Computed values

γ-triphosphorus pentanitride (at 6 GPa) was studied in HSE06@PBE, where its theoretical band gap equals 4.18 eV. Experimentally, P3N5 (amorphous) has an optical gap of 5.1 eV (film, approximate value). Ga6Se7 (space group P21/m) was studied in PET-OMAD-S (machine-learned potential) (remark: doubtful: it relaxed to a cell whose proportions differ from the given one's by over 8%), where its formation enthalpy equals -0.42 eV per atom. Within r2SCAN, rhombohedral Cd<sub>4</sub>MgO<sub>5</sub> (space group R3m) is found to have a reciprocal of the direction-averaged inverse hole effective mass of 0.343 m₀. tetragonal NaK<sub>4</sub>Cl<sub>5</sub> (space group I4/m) (at 4 GPa) was studied in PBE, where its cell volume per atom equals 26.0 Å³ per atom. Within r2SCAN, tetragonal MoW<sub>3</sub>O<sub>12</sub> (space group I4mm) (-0.8% uniaxial strain along [110]) is found to have a mean transverse normal strain of 0.298 %. Within PBEsol, cubic RuGe (space group Pm-3m) (+2.4% uniaxial strain along [001], other dimensions held) is found to have a lowest zone-centre optic mode frequency (negative when imaginary) of 157.1 cm^-1. Within r2SCAN, tetragonal NbTaMgO<sub>6</sub> (space group P-42<sub>1</sub>m) (-2.4% uniaxial strain along [001], other dimensions held) is found to have a theoretical minimum direct energy gap of 2.939 eV. Within rev-vdW-DF2, monoclinic Mo<sub>4</sub>Se<sub>3</sub>Te<sub>5</sub> (space group Pm) (-3% biaxial strain in the (001) plane) is found to have a theoretical minimum direct energy gap of 0.739 eV.